DFT results

When KCu₂Cl₄F (P-1, triclinic) is calculated with DFT (r2SCAN), the density is 2.93 g/cm³, the energy above competing phases is 16 meV/atom and the cohesive energy is 3.17 eV/atom.

When TaFe₂B₄ (Immm, orthorhombic) is calculated with DFT (r2SCAN), the density is 9.23 g/cm³, the cohesive energy is 6.45 eV/atom and the states at Fermi level is 0.307 per eV per atom.

When Mn4GaGe (P4/nmm) is calculated with DFT (r2SCAN), the density is 7.16 g/cm³, the energy above competing phases is 20 meV/atom, the cohesive energy is 3.44 eV/atom and the states at Fermi level is 0.54 per eV per atom.

We ran DFT (r2SCAN) on Ti2N2S (P63/mmc) and found that its density is 4.30 g/cm³, its energy above competing phases is 34 meV/atom, its cohesive energy is 5.99 eV/atom and its states at Fermi level is 0.02 per eV per atom.

We ran DFT (r2SCAN) on ZnAl₂Si₂ (P4/mmm, tetragonal) and found that its density is 3.79 g/cm³, its energy above competing phases is 276 meV/atom, its cohesive energy is 3.32 eV/atom and its states at Fermi level is 0.38 per eV per atom.

We ran r2SCAN+rVV10 on BiAuO(SO₄) (P-1, triclinic) and found that its density is 6.82 g/cm³, its energy above competing phases is 151 meV/atom and its cohesive energy is 4.08 eV/atom.

We ran DFT (r2SCAN) on Sn₂Si (P-3, trigonal) and found that its density is 4.93 g/cm³, its energy above competing phases is 60 meV/atom, its cohesive energy is 3.67 eV/atom and its states at Fermi level is 0.14 per eV per atom.

In the lab, P2O4 (phase not stated) shows a density of 2.54 g/cm³ (molecular formula P4O8). We ran r2SCAN+rVV10 on PO₂ (Cmce, orthorhombic) and found that its density is 3.02 g/cm³ and its cohesive energy is 4.95 eV/atom.

We ran DFT (r2SCAN) on FrDy2AlO5 (P21/c) and found that its density is 6.91 g/cm³ and its energy above competing phases is 63 meV/atom.

When RuRhInSb₄ (Pm, monoclinic) is calculated with r2SCAN+rVV10, the density is 8.48 g/cm³, the energy above competing phases is 112 meV/atom, the cohesive energy is 4.02 eV/atom and the states at Fermi level is 0.38 per eV per atom.

When Fe7O8 (P-1) is calculated with r2SCAN+U, the density is 5.44 g/cm³ and the energy above competing phases is 69 meV/atom.

We ran r2SCAN+rVV10 on Sn₃SbAs (P-3m1, trigonal) and found that its density is 6.63 g/cm³, its energy above competing phases is 38 meV/atom, its cohesive energy is 3.26 eV/atom and its states at Fermi level is 0.35 per eV per atom.

When BaTi(BO₃)₂ (P-31c, trigonal) is calculated with r2SCAN+rVV10, the density is 4.21 g/cm³, the energy above competing phases is 13 meV/atom and the cohesive energy is 6.78 eV/atom.

In the lab, BaFe2O4 (Cmc21) shows a density of 4.806 g/cm³ (orthorhombic, X-ray density, XRD Rietveld refinement). We ran r2SCAN+U on BaFe₂O₄ (Cmc2₁, orthorhombic) and found that its density is 4.77 g/cm³ and its energy above competing phases is -24 meV/atom.

We ran DFT (r2SCAN) on La₃Nb₂Ge₂ (Cmmm, orthorhombic) and found that its density is 6.80 g/cm³, its energy above competing phases is 106 meV/atom, its cohesive energy is 5.18 eV/atom and its states at Fermi level is 0.65 per eV per atom.

We ran r2SCAN+rVV10 on Ir₂WTe₆ (P2₁/m, monoclinic) and found that its density is 9.81 g/cm³, its energy above competing phases is 66 meV/atom, its cohesive energy is 4.49 eV/atom and its states at Fermi level is 0.40 per eV per atom.

We ran DFT (r2SCAN) on TaN₂ (C2/m, monoclinic) and found that its density is 8.53 g/cm³, its energy above competing phases is 83 meV/atom, its cohesive energy is 6.90 eV/atom and its states at Fermi level is 0.12 per eV per atom.

Experimentally, HfO2 (phase not stated) has a cohesive energy of 7.815 eV per atom (heats of formation). Experimentally, HfO2 (tetragonal, P42/nmc) has a density of 10.01 g/cm³ (theoretical density). We ran r2SCAN+rVV10 on HfO₂ (Pbcn, orthorhombic) (non-spin-polarized) and found that its density is 9.59 g/cm³ and its cohesive energy is 7.96 eV/atom.

We ran r2SCAN+rVV10 on Si₂Se₃ (P-1, triclinic) and found that its density is 3.46 g/cm³, its energy above competing phases is 10 meV/atom and its cohesive energy is 3.99 eV/atom.

When Cr₂RuSb₆ (P2₁/c, monoclinic) is calculated with r2SCAN+rVV10, the density is 7.73 g/cm³, the energy above competing phases is 12 meV/atom, the cohesive energy is 3.59 eV/atom and the states at Fermi level is 0.12 per eV per atom.

When TiV₂O₄ (Fd-3m, cubic) is calculated with r2SCAN+U, the density is 4.59 g/cm³ and the energy above competing phases is -3 meV/atom.

We ran DFT (r2SCAN) on LaGaWO₆ (P2₁/c, monoclinic) and found that its density is 7.30 g/cm³, its energy above competing phases is 35 meV/atom and its cohesive energy is 6.27 eV/atom.

In experiments on Mo2N (fcc, Fm-3m), the density is 9.46 g/cm³. We ran r2SCAN+rVV10 on Mo₂N (P6₃/mmc, hexagonal) and found that its density is 9.54 g/cm³, its cohesive energy is 6.00 eV/atom and its states at Fermi level is 0.799 per eV per atom.

When CoSn₂Si₂ (Pmmn, orthorhombic) is calculated with DFT (r2SCAN), the density is 6.39 g/cm³, the energy above competing phases is 122 meV/atom, the cohesive energy is 4.24 eV/atom and the states at Fermi level is 0.41 per eV per atom.

We ran r2SCAN+rVV10 on Bi₄Se₅ (C2/m, monoclinic) and found that its density is 7.69 g/cm³, its energy above competing phases is 35 meV/atom, its cohesive energy is 3.00 eV/atom and its states at Fermi level is 0.01 per eV per atom.

When Cu₂Fe₃CrO₈ (P222₁, orthorhombic) is calculated with DFT (r2SCAN), the density is 5.44 g/cm³, the energy above competing phases is 30 meV/atom and the cohesive energy is 4.96 eV/atom.

We ran DFT (r2SCAN) on VNi5Si3 (Pnma) and found that its density is 6.87 g/cm³, its energy above competing phases is 65 meV/atom, its cohesive energy is 5.15 eV/atom and its states at Fermi level is 0.48 per eV per atom.

We ran DFT (r2SCAN) on HfNbMoAu (P4/nmm, tetragonal) and found that its density is 13.05 g/cm³, its energy above competing phases is 108 meV/atom, its cohesive energy is 5.71 eV/atom and its states at Fermi level is 0.84 per eV per atom.

When Ca₂FeTcO₆ (R-3, rhombohedral) is calculated with r2SCAN+U, the density is 4.80 g/cm³ and the states at Fermi level is 0.383 per eV per atom.

We ran r2SCAN+rVV10 on MoSn3As6 (P21) and found that its density is 6.21 g/cm³, its energy above competing phases is 69 meV/atom, its cohesive energy is 3.56 eV/atom and its states at Fermi level is 0.10 per eV per atom.

We ran r2SCAN+rVV10 on NbNiAs₂ (Pnma, orthorhombic) (non-spin-polarized) and found that its density is 8.18 g/cm³, its cohesive energy is 5.02 eV/atom and its states at Fermi level is 0.372 per eV per atom.

When Al2Te3 (defect wurtzite) is measured, the density is 4.5 g/cm³. When Al2Te3 (phase not stated) is measured, the cohesive energy is 3.36 eV per atom (heats of formation). When Al₂Te₃ (P2₁/m, monoclinic) is calculated with r2SCAN+rVV10, the density is 4.41 g/cm³ and the cohesive energy is 3.51 eV/atom.